DFT results

DFT (r2SCAN) predicts that an O atom (bonded to 2 In and 1 Ga at 1.87 to 2.13 Å) in low-density a-InGaZnO4 model with ρ = 5.24 g·cm⁻³ (defect-free, quenched sample 7) (remark: such values missed their lab check; a learned potential made the glass) has a ¹⁷O NMR quadrupolar coupling parameter C_Q of 3.44 MHz and an EFG asymmetry parameter η of 0.46.